Simulation summary

* aqueous [CoCl2(H2O)4], octahedral, quartet: ωB97M-V/SMD//B3LYP-D4 with 12 explicit outer waters total intrinsic atomic orbital charge on the outer waters 0.18 e
* second intermediate in the aqueous oxidation of the Ge-Si bond of GeH(SiH3)F-SiH3 (a cluster model of SiGe) by H2O2, 3 further explicit waters, etchant at 1 mol/L, multistep oxidation; at this point: with the bond broken and nothing in its place: B3LYP-D4/C-PCM Ge-Si distance (bond to the leaving group) 4.859 Å
* *CH₃NH₂ → *CH₃NH + *H over Ru(101̄1): optB88-vdW//rev-vdW-DF2 (remark: not checked against measurements) reaction energy (each species adsorbed separately) -0.40 eV
* near-interfacial V_O defect with one N atom added, a-Al₂O₃ on a-InGa₃Zn₂O₈, 1.2 Å into the amorphous Al2O3 from interface 1: HSE06 (remark: one site in one model; not checked against measurements) binding energy (positive if bound) relative to a free N atom (charge 0 before and after) 5.11 eV
* initially clean amorphous InGaZnO₄ with 1.7 O atoms per nm² each replaced by 2 F, 1.16 nm² cell: r2SCAN+rVV10 (remark: from a provisional projection; one patch of a glass that a learned potential made) mean ICOHP of the intact back bonds to O before the modification (surface Zn bonded to 1 F of the added atoms) -2.29 eV, mean ICOHP of the intact back bonds to O after the modification (surface Zn bonded to 1 F of the added atoms) -2.10 eV
* amorphous indium gallium oxide with an atomic In:Ga ratio of 1:2, O atom (bonded to 1 In and 2 Ga; 2.98 Å from the defect) at an O vacancy holding one H (charge +1; as H on metal; the missing O was bonded to 1 In and 2 Ga; nearest metals Ga at 1.9 Å, Ga at 2.0 Å, In at 2.3 Å, In at 3.3 Å and Ga at 3.5 Å): HSE06 on r2SCAN geometries (remark: such values missed their lab check; a learned potential made the glass) quadrupole coupling C_Q of ¹⁷O 4.55 MHz
* NH(a) → H(a) + N(a) dissociation step on the Cu(111) facet: optB88-vdW//rev-vdW-DF2 (remark: the same calculation in rev-vdW-DF2 missed its lab check) activation barrier from the adsorbed reactant 2.15 eV
* ordered Sc₀.₁₂₅Al₀.₈₇₅N in Cm, #8, Zn_Al defect, an ordered alloy, on the 2a site with 4 N neighbours at a mean 1.91 Å, with the pure elements as reservoirs: HSE06 (remark: not checked against measurements) formation energy with Fermi level in mid gap 3.09 eV, most stable charge with Fermi level in mid gap -1 e, formation energy with Fermi level at valence band top (charge 0) 4.76 eV, formation energy with Fermi level at valence band top (charge -1) 5.78 eV
* elemental tantalum (Ta) in Im3̄m, #229, isolated [110] wire in vacuum, 0.63 nm in diameter,, 8 atoms per repeat: RPBE on rescaled r2SCAN geometries (remark: functionals differ widely on its moments; its moments gain little, and may vanish with more k-points) density of states at the Fermi level 1.14 states/(eV atom)
* gas-phase ion-pair formation e⁻ + n-C5H12 → nPr⁺ (rearranged) + C2H5⁻ + e⁻, parent molecule: pentane: B2GP-PLYP-D3(BJ)//ωB97X-D3(BJ) (remark: not checked against measurements) thermochemical threshold energy at 0 K 11.13 eV
* InP (space group F-43m) doped with 3.1×10²⁰ cm⁻³ Cd occupying 1.56% of the In sublattice, periodic array of neutral dopants, at the undoped r2SCAN+rVV10 lattice, no spin-orbit coupling: r²SCAN (remark: the same calculation in HSE06 missed its lab check) rise of the absorption edge (undoped host with as many holes in rigid bands) 0.214 eV, optical effective mass (undoped host with as many holes in rigid bands) 0.496 m_e, unscreened plasma energy (undoped host with as many holes in rigid bands) 0.923 eV
* aluminium nitride (AlN), P_Al defect: HSE06 highest stable charge 2 e
* gaseous Ti(NH2)2(NMe2), name: diamido(dimethylamido)titanium: ωB97X-D3(BJ) shortest Ti-N distance (center to ligand) 1.898 Å, longest Ti-N distance (center to ligand) 1.921 Å, smallest N-Ti-N angle 119 degrees, largest N-Ti-N angle 120 degrees
* (2×1) Si(100) with one fluorine atom chemisorbed on each atom of the surface dimers, etch step (*Si)2SiF2 + H2O(g) → (*Si)SiF2(OH) + *SiH (H2O breaking the Si-Si back bond; once the site has reacted with 1 F2), 1.18 nm² cell: rev-vdW-DF2//r2SCAN+rVV10 (remark: not checked against measurements) adsorption energy before reaction (negative if bound) -0.48 eV, reaction energy (from the separated reactants to the product) -0.92 eV, reaction energy (from the separated reactants to the product, at the best site found) -0.95 eV
* neutral F atom interacting with a neutral Tl atom in vacuum, lowest electronic state found: scalar-relativistic r2SCAN energy of the next electron configuration found above the lowest (1.1 Å apart) 0.64 eV, energy of the next electron configuration found above the lowest (1.2 Å apart) 0.56 eV
* clean Si(001)-(2×1) with one As substituted at the closest like top-layer site that is not bonded to the reaction site, reaction PH3(g) → PH2* + H* (dissociative adsorption) at the two atoms of one dimer (bare Si and bare Si), 2.36 nm² cell: r2SCAN+rVV10 (remark: this method missed its lab check on barriers; the adsorbed state is at another site) activation barrier (from the adsorbed state) 0.76 eV
* non-crystalline In–Ga–Zn oxide with [In]:[Ga]:[Zn] = 2:1:2, O atom (bonded to 1 In, 1 Ga and 2 Zn; to 1 In, 1 Ga and 1 Zn without the defect; 2.96 Å from the defect) at interstitial H (charge -1; as H on metal; nearest metals Zn at 1.5 Å, Zn at 1.9 Å, Zn at 2.3 Å, In at 2.7 Å and Zn at 3.3 Å): r²SCAN (remark: not checked against measurements; a learned potential made the glass; usually not the lowest form at this charge; includes a lasting rearrangement of the glass; without the cell's charged background, about 0.2 eV higher per unit of positive charge; with the core hole its sign may differ) initial-state O 1s binding-energy shift (relative to its element's mean in the defect-free film) 0.02 eV, initial-state O 1s binding-energy shift (relative to the same atom without the defect) 0.46 eV
* a-Si₃N₄ with 4.3 NH₂/nm² and 4.3 NH/nm², reaction N-H* + HfCl4 → N-HfCl3* + HCl at a full inhibitor layer of butylamine (bound by BuNH2 → C4H11N*; 1.7 per nm²), less one molecule per cell,, 1.16 nm² cell, gas at 10 Pa: transition-state theory on rev-vdW-DF2//r2SCAN+rVV10 (remark: not checked against measurements; from a constrained structure, not a true saddle; its edge-sharing tetrahedra may be unusually reactive; one patch of a glass that a learned potential made; the products lie above the transition state; the slab has a lower form; with estimated vibrations) Arrhenius activation energy of the reaction from the adsorbed state (250 °C) 1.00 eV, log10 of the rate constant of the reaction from the adsorbed state in s⁻¹ (250 °C) 3.5, log10 of the reaction probability per collision (250 °C) 0.0
* the gas-phase ligand exchange MoOF4 + SiH2Cl2 → MoH(O)F3 + SiHCl2F: r2SCAN-D4//ωB97X-D3(BJ) (remark: not checked against measurements) reaction enthalpy at 298 K -16.8 kJ/mol
* the gas-phase reaction NH2CH2CH2NH2 → 2 CH2NH2: a collision-limit estimate on PBE0-D3(BJ) with Lindemann falloff (remark: not checked against measurements) log10 of an upper bound on the rate constant in s⁻¹ (300 °C, in 100 Pa of N2) -8.0
* wurtzite AlN with 16.7% Zn and 16.7% Si on the cation sublattice, (0001) film at -3% biaxial strain, one quasi-random Al32Zn8Si8N48 cell: r²SCAN (remark: not checked against measurements) lattice constant a 3.009 Å, lattice constant c 5.083 Å
* In4AsP3 in P-43m, interstitial Cu, an ordered alloy: DD-RSH-CAM + a hydrogenic model with r2SCAN's band mass (remark: a lower state may be missing; less sure for a partly filled d or f shell; this method missed its lab check) transition level above valence band (+1/0) 1.18 eV, transition level below conduction band (+1/0) 0.00 eV
* molybdenum monophosphide (MoP) in P6̄m2, #187, isolated [101̄0] wire in vacuum, 0.44 nm in diameter,, 6 atoms per repeat, as Mo3P3, 300 K, current along the wire: RPBE on rescaled r2SCAN geometries (remark: not checked against measurements; partly reconstructed from the ideal cut) ballistic conductance (Fermi level shifted by -0.2 eV) 0.646 G₀, ballistic conductance (Fermi level shifted by -0.1 eV) 0.976 G₀, ballistic conductance (Fermi level shifted by +0.1 eV) 0.943 G₀, ballistic conductance (Fermi level shifted by +0.2 eV) 1.46 G₀
* clean α-Al₂O₃(0001), C atom (bonded to H and 2 C, and to Al of the surface) of intact adsorbed benzene, coverage 0.73 per nm²: r2SCAN on r2SCAN+rVV10 geometries Bader charge of C (ground state) -0.29 e, Bader charge of C (with the core hole, counting its charge) -1.39 e, adsorbate's gain of Bader electrons with the core hole (which overstates the charge transfer) 0.11